formula; symmetry; theory; shear modulus G [GPa]; modulus of elasticity [GPa]
NaNbMo3Se6S2; P63/mmc, #194; r2SCAN+rVV10; 26; 64
CaBe8N6; R-3, #148; DFT (r2SCAN); 73; 188